Task: estimate the DFT (PBEsol) result for Ag₂SrGeS₂Se₂ in P2₁2₁2.
Answer: energy relative to the C2 ordering 1.221 meV/atom